Crystal  Symmetry  System  Method  Remark  Result
Fe2Co3Mn4  C2/m  -  PBEsol  doubtful  density of states within about 0.2 eV of the Fermi level 1.299 states/eV per atom; spin polarisation near the Fermi level 9.53 %; largest spin moment on one atom 1.095 μB
AgSiBi2Te4  P2/m  at 2 GPa  r2SCAN  -  density of states within about 0.2 eV of the Fermi level 0.520 states/eV per atom
Ta5Mn3  P4/mmm  uniaxially strained by +0.75% along [001]  PBEsol  -  density of states within about 0.2 eV of the Fermi level 0.370 states/eV per atom; energy relative to the unstrained cell 0.728 meV/atom; uniaxial stress, positive in tension 2.146 GPa
Zr2CrAg  P4/mmm  +2% biaxial (001) strain at constant perpendicular cell length  vdW-DF-cx  -  density of states within about 0.2 eV of the Fermi level 1.086 states/eV per atom; mean Fermi velocity 2.866 10⁵ m/s
NiAgPd2Sn2  P3m1  -  r2SCAN  -  density of states within about 0.2 eV of the Fermi level 0.314 states/eV per atom
Ti2PtSe6  C2/m  at 6 GPa  HSE06+D3(BJ)  -  density of states within about 0.2 eV of the Fermi level 0.065 states/eV per atom
MgSc3Au2  P4/mmm  -  TM  -  density of states within about 0.2 eV of the Fermi level 0.903 states/eV per atom
Pd2Se  P63/mmc  -  optB88-vdW  -  density of states within about 0.2 eV of the Fermi level 0.573 states/eV per atom
V2MoTe6  C2/m  uniaxially strained by -0.75% along [100]  r2SCAN  doubtful  density of states within about 0.2 eV of the Fermi level 0.348 states/eV per atom
CaCuO2  Cmmm  +1.5% biaxial strain in the (010) plane  LDA  -  density of states within about 0.2 eV of the Fermi level 0.265 states/eV per atom
MnB4  Pnnm  +2% isotropic strain within the (100) plane  AM05  -  density of states within about 0.2 eV of the Fermi level 0.189 states/eV per atom; spin polarisation near the Fermi level -21.11 %; largest spin moment on one atom 0.572 μB
Cu3BiTe4  C2/m  -  PBEsol  -  density of states within about 0.2 eV of the Fermi level 0.405 states/eV per atom
BaRh3Zn2  P6/mmm  -2.4% isotropic strain within the (0001) plane  r2SCAN  doubtful: the average over energy may be far from the value at the Fermi level itself, and can even change the other way  density of states within about 0.2 eV of the Fermi level 0.981 states/eV per atom
V4N3  I4/mmm  -  MS-B86bl  -  density of states within about 0.2 eV of the Fermi level 0.570 states/eV per atom
BaLa4Y4  I4/mmm  constrained to the BaEu4Y4 lattice  MS1  -  density of states within about 0.2 eV of the Fermi level 1.446 states/eV per atom
Pd2Sn3  P-3m1  -  WC  -  density of states within about 0.2 eV of the Fermi level 0.463 states/eV per atom